Simulation summary

Formula & Symmetry & System & Method & Remark & Result \\
\hline
W2O5 & C2/c & -3% biaxial strain in the (001) plane & DFT-HSE06 & - & energy relative to the unstrained structure 24.07 meV atom⁻¹; average in-plane stress (σ$_{xx}$ + σ$_{yy}$)/2 (tensile > 0) -10.72 GPa \\
orthorhombic cobalt(III) oxide (Co$_2$O$_3$) & Cmcm, No. 63 & - & DFT-r2SCAN & not the ground state & cell volume per atom 8.5 Å³ per atom \\